TiMo5Al2 in No. 166 by HSE → density of states within about 0.4 eV of the Fermi level 0.867 states/eV per atom
BaZrP2 in No. 166, neutral V_Ba, 28-atom cell by HSE → density of states within about 0.4 eV of the Fermi level 0.286 states/eV per atom
Zn2CuAg in No. 74 by optPBE-vdW → density of states within about 0.4 eV of the Fermi level 0.274 states/eV per atom
Y3Pt2Zn9 in No. 12, neutral Pt_Zn (5-fold site), 28-atom cell by HSE → density of states within about 0.4 eV of the Fermi level 0.390 states/eV per atom
Mg12RhIn3 in No. 123, Pb_In (site 2 of 2), 1 in 6 by optPBE-vdW → density of states within about 0.4 eV of the Fermi level 0.430 states/eV per atom
Mo2W2PdPt7 in No. 25 by GGA-PBEsol → density of states within about 0.4 eV of the Fermi level 0.551 states/eV per atom, energy of mixing from MoWPt4 and MoWPd4 in the Pmmn structure -4.727 meV/atom
Ta6Mo in No. 166, Nb_Ta (next to 3 Mo and 11 Ta), 1 in 24 by HISS → density of states within about 0.4 eV of the Fermi level 0.865 states/eV per atom
MoRu5 in No. 187, W_Mo, 25% W by LDA → density of states within about 0.4 eV of the Fermi level 0.908 states/eV per atom
YRh2Pt in No. 12, neutral V_Y (20-fold site), 36-atom cell by HSE → density of states within about 0.4 eV of the Fermi level 0.516 states/eV per atom
TiGaAl in I41/amd by AM05 → density of states within about 0.4 eV of the Fermi level 0.453 states/eV per atom
MgTiZn in P4/nmm, Ca substituting for Mg, 1 in 8 by HSE → density of states within about 0.4 eV of the Fermi level 0.524 states/eV per atom
CaCu5-type YbNi5, Pt_Ni (8-fold site), 1 in 30 by r²SCAN (remark: 4f moments left out) → density of states within about 0.4 eV of the Fermi level 1.004 states/eV per atom, spin polarisation near the Fermi level -61.02 %, net spin moment of the cell 14.75 μB, largest spin moment on one atom 0.577 μB
IrIn3 in No. 62 by r²SCAN → density of states within about 0.4 eV of the Fermi level 0.353 states/eV per atom
Ta2NbWS8 in No. 156, Se_S (site 4 of 8), 1 in 32 by rVV10 → density of states within about 0.4 eV of the Fermi level 0.522 states/eV per atom
TiFeNiAl in F-43m, neutral Fe-on-Ti antisite, 32-atom cell by r2SCAN+rVV10 → density of states within about 0.4 eV of the Fermi level 0.440 states/eV per atom, spin polarisation near the Fermi level 44.36 %, net spin moment of the cell 12 μB, largest spin moment on one atom 2.925 μB
CaTl3 in No. 221, neutral B_i, 32-atom cell by SG4 → density of states within about 0.4 eV of the Fermi level 0.545 states/eV per atom